1. CuAu3S2 (No. 12): r2SCAN meta-GGA (remark: the crystal is unstable) energy given off on taking up O2 3.67 eV per molecule